Calculated properties

r2SCAN+D3(BJ) predicts that O substituting for Cl in Fr2ScAgCl6 in #139 (site fraction 1/18) has a substitution energy of 2.08 eV.
OFR2 gives Co substituting for Al in AgAlO2 (silver aluminium oxide) in #194 (site fraction 1/8) (remark: doubtful: it includes the strain energy of another functional's geometry) a substitution energy of 4.30 eV.
PET-MAD-S 1.6 (machine-learned potential) predicts that Ge substituting for In in TiCu9In2 in #166 (site fraction 1/8) has a substitution energy of 0.63 eV.
DFT (r2SCAN) gives Zn substituting for Mo (6-fold site) in Mo3B2 in P4/mbm (1 in 18) a substitution energy of 2.12 eV.
PET-MAD-S 1.6 (machine-learned potential) predicts that La substituting for Sc (next to 8 Al) in Sc4AgAl3 in #47 (site fraction 1/16) has a substitution energy of 0.81 eV.
PET-MAD-S 1.6 (machine-learned potential) gives Al substituting for Sn (next to 4 Hf, 4 Nb and 1 Zr) in HfZrNb2Sn2 in #107 (site fraction 1/10) a substitution energy of 0.04 eV.
PET-OMat-S (machine-learned potential) predicts that Cl substituting for Br (site 2 of 2) in CaH2PbO2Br2 in #8 (site fraction 1/8) has a substitution energy of -0.45 eV.
r2SCAN+D3(BJ) gives Cu substituting for Ag (5-fold site) in Ag6SiSO8 in #141 (site fraction 1/12) a substitution energy of -0.35 eV.
DFT (PBEsol) gives Cl substituting for O (site 2 of 3) in WPO5 in C2/c (1 in 20) a substitution energy of 3.48 eV.
optB88-vdW predicts that Pb substituting for Mg (site 2 of 3) in SrMg9Y2 in C2/m (1 in 27) (remark: doubtful: it includes the strain energy of another functional's geometry) has a substitution energy of -0.40 eV.
r2SCAN+D3(BJ)-ATM gives Se substituting for As in In4P2AsSb in #82 (site fraction 1/5) (remark: doubtful) a substitution energy of -0.06 eV.
BLYP predicts that B substituting for C in TaMoCN in P-3m1 (1 in 8) (remark: doubtful: it includes the strain energy of another functional's geometry) has a substitution energy of 0.49 eV.
r2SCAN-L gives Sb substituting for Ge (next to 1 Ge, 4 Hf and 4 Ta) in Hf2Ta3Ge4 in #14 (site fraction 1/16) (remark: doubtful: it includes the strain energy of another functional's geometry) a substitution energy of 1.41 eV.
DFT (PBEsol) predicts that Cd substituting for Mg in antifluorite magnesium methanide (site fraction 1/32) has a substitution energy of 1.09 eV.
DFT (r2SCAN) predicts that Hf substituting for Zr in Zr2Pd9Ga in P4/mmm (1 in 4) has a substitution energy of -0.13 eV.
DFT (LDA) predicts that Br substituting for S (6-fold site) in La3NOS2 in #12 (site fraction 1/8) (remark: doubtful: it includes the strain energy of another functional's geometry) has a substitution energy of 0.56 eV.
DFT (PBEsol) gives Ag substituting for Au in PtAuGa2 in #164 (site fraction 1/9) a substitution energy of 0.53 eV.
hybrid DFT (HSE06) gives Ga substituting for Al in SrRhAl4Si2 in #123 (site fraction 1/16) a substitution energy of 0.32 eV.
DFT (PBEsol) gives Sb substituting for Cd (site 2 of 6) in Cd3ZnS3Te in #1 (site fraction 1/12) (remark: doubtful) a substitution energy of 2.06 eV.
rev-vdW-DF2 predicts that Ge substituting for Sn in HfTaSn2S8 in #12 (site fraction 1/4) (remark: doubtful: it includes the strain energy of another functional's geometry) has a substitution energy of 0.20 eV.
hybrid DFT (HSE06) gives As substituting for Ag in α′-Ag3In in Pm-3m (1 in 24) (remark: doubtful) a substitution energy of 0.53 eV.
r2SCAN+rVV10 predicts that Ta substituting for Bi in rhombohedral dibismuth tritelluride (site fraction 1/14) (remark: doubtful) has a substitution energy of 0.98 eV.
DFT (PBEsol) gives As substituting for Fe (next to 8 Fe) in Fe11Si5 in #221 (site fraction 1/22) a substitution energy of 0.52 eV.
r2SCAN+rVV10 predicts that As substituting for Ge in Fe4IrCoGe2 in #115 (site fraction 1/8) (remark: doubtful: it includes the strain energy of another functional's geometry) has a substitution energy of 0.49 eV.